Simulation summary

At the r2SCAN meta-GGA level, an O atom (bonded to 1 In, 1 Ga and 1 Zn; 3.91 Å from the defect) at interstitial H (charge +1; as a hydroxyl; nearest metals In at 2.6 Å, Zn at 2.7 Å, Zn at 2.7 Å, Zn at 2.7 Å and Ga at 3.3 Å) in low-density non-crystalline InGaZnO4 (mass density 5.24 g/cm³) (remark: such values missed their lab check; a learned potential made the glass) shows a C_Q (e²qQ/h) of ¹⁷O of 3.71 MHz and an asymmetry ηQ of the quadrupole coupling tensor of 0.36.